Computed values

Calculations on rutile GeO2 (P42/mnm) with W on 2.08% of the Ge sites (7.5×10²⁰ cm⁻³) (periodic array of neutral dopants, at the undoped r2SCAN lattice, site symmetry mmm, no spin-orbit coupling) with r2SCAN meta-GGA (remark: not checked against measurements; another form is close in energy, and other methods may prefer it; one dopant per cell can't show mixed charge states; dopant states pin the Fermi level, so the carrier count is an estimate) yield a number of free electrons per dopant of 0.11.
With rev-vdW-DF2, we obtain for substitutional Nb at the Si site 0.4 Å below the Sc-terminated ScSi(010) surface (setting with b > a > c) a height of Nb above the clean surface's top atoms of 0.10 Å, a displacement of Nb from the lattice site of 0.49 Å, a distance from Nb to the nearest Si of 2.66 Å, a distance from Nb to the nearest Sc of 2.74 Å, a Bader charge of Nb of -0.69 e and a largest displacement of a host atom of 0.18 Å.
With ωB97M-V/SMD//B3LYP-D4, we obtain for H3PO4 attack on a Ge(OH)3-OSiH3 cluster representing oxidized SiGe with Ge–O bond rupture in aqueous medium (associative pathway, 6 additional explicit waters, etchant concentration 1 mol/L) (remark: this method missed its lab check) a Gibbs energy of the reactant complex relative to the separated reactants (25 °C) of 23.2 kJ/mol, a Gibbs energy of the first transition state relative to the separated reactants (Ge-O forms, 25 °C) of 45.6 kJ/mol, a Gibbs energy of the first intermediate relative to the separated reactants (adduct, 25 °C) of 24.8 kJ/mol, a Gibbs energy of the second transition state relative to the separated reactants (H transfer, 25 °C) of 46.0 kJ/mol, a Gibbs energy of the second intermediate relative to the separated reactants (adduct, 25 °C) of 44.7 kJ/mol and a Gibbs energy of the third transition state relative to the separated reactants (Ge-O breaks, 25 °C) of 51.0 kJ/mol.
With RPBE on rescaled r2SCAN geometries, we obtain for a free-standing [100] NW (diameter 0.47 nm) of Al3 Os2 [I4/mmm] (4 atoms/cell, cell formula Al2Os2) (remark: this method missed its lab check on elements' work functions; the relaxation wasn't fully converged) a work function of 3.82 eV.